crystal & symmetry & theory & unit-cell parameter a [Å] & cell length b [Å] & lattice parameter c [Å] \\
\hline
Ti$_2$ZrHfO$_8$ & Pmm2 & PBE & 3.907 & 3.925 & 10.22 \\